Calculated properties

| Crystal | System | Functional | Remark | non-dissociative adsorption energy (negative if bound) [eV] |
|---|---|---|---|---|
| a-Al₂O₃ with an OH site density of 7.2 sites/nm² | pinacolborane adsorbed, slab cell with a surface area of 1.11 nm² | HSE06-D3(BJ)//r2SCAN+rVV10 | not checked against measurements; includes a surface proton's move; one patch of a glass that a learned potential made; the slab has a lower form | -1.40 |
| clean Ru(0001) surface | N,N-dimethylaniline adsorbed, slab cell with a surface area of 1.01 nm² | rev-vdW-DF2//r2SCAN+rVV10 | this method missed its lab check on desorption | -3.11 |
| a-HfO₂ with an OH site density of 6.7 sites/nm² | (ethylcyclopentadienyl)(pyrrolyl)ruthenium adsorbed, slab cell with a surface area of 1.19 nm² | rev-vdW-DF2//r2SCAN+rVV10 | not checked against measurements; one patch of a glass that a learned potential made | -1.61 |
| amorphous Ta2O5 with 4.7 OH per nm² | tricarbonyl(trimethylenemethane)ruthenium adsorbed on a full inhibitor layer of (dimethylamino)trimethylsilane (bound by SiMe3(NMe2) + H* → SiC3H9* + C2H7N; 3.9 per nm²), less one molecule per cell,, 1.27 nm² cell | rev-vdW-DF2//r2SCAN+rVV10 | not checked against measurements; one patch of a glass that a learned potential made; the slab has a lower form | -0.47 |